Calculated properties

[r²SCAN] ZrAl3-type Pd3Tl [I4/mmm]: formation energy = -0.25 eV/atom
[r²SCAN] orthorhombic Ca2Ni2Sn [No. 65]: formation energy = -0.29 eV/atom
[r2SCAN+U+rVV10] EuFe2Cl8 [P2/c]: formation energy = -1.51 eV/atom
[r2SCAN+rVV10] monoclinic Na2PuGeSe4 [No. 10]: formation energy = -1.18 eV/atom
[r2SCAN+rVV10] monoclinic KTl2AcBr6 [No. 14]: formation energy = -1.68 eV/atom
[r²SCAN] orthorhombic Y5RuRh2 [No. 55]: formation energy = -0.55 eV/atom
[r²SCAN] orthorhombic Nb2FeIr5 [No. 38]: formation energy = -0.55 eV/atom
[r2SCAN+rVV10] tetragonal La10Ga5Br4 [No. 140]: formation energy = -1.11 eV/atom
[r2SCAN+rVV10] C4H6CuN6S2 [P21/c]: formation energy = 0.01 eV/atom
[r²SCAN] monoclinic HfZr2Ni3PdAs4 [No. 6]: formation energy = -0.84 eV/atom
[r²SCAN] LaIrGa [P63/mmc]: formation energy = -0.83 eV/atom
[r²SCAN] orthorhombic Tb4Zn5Ge6 [No. 36]: formation energy = -0.56 eV/atom
[r2SCAN+rVV10] monoclinic Pb2In3PaSe6 [No. 12]: formation energy = -0.81 eV/atom
[r²SCAN] orthorhombic IrPd5 [No. 65]: formation energy = 0.10 eV/atom
[r²SCAN] orthorhombic Mg5Ga [No. 65]: formation energy = -0.04 eV/atom
[r2SCAN+rVV10] orthorhombic ordered Rb1.5Na0.5S [No. 72]: formation energy = -1.22 eV/atom
[r2SCAN+rVV10] C5H9NO2 [P212121]: formation energy = -0.36 eV/atom
[r²SCAN] tetragonal Sc4Ag3Ga [No. 123]: formation energy = -0.37 eV/atom
[r²SCAN] monoclinic Co7Pt3 [No. 12]: formation energy = -0.08 eV/atom
[r²SCAN] orthorhombic AgCuF3 [No. 74]: formation energy = -1.55 eV/atom
[r²SCAN] RhRuSe4 [P21/c]: formation energy = -0.48 eV/atom
[r²SCAN] VSn [P6/mmm]: formation energy = -0.12 eV/atom
[r²SCAN] rhombohedral ZrTa(PO4)3 [No. 161]: formation energy = -2.85 eV/atom
[r²SCAN] Li3Ni4Ge4 [I-43m]: formation energy = -0.32 eV/atom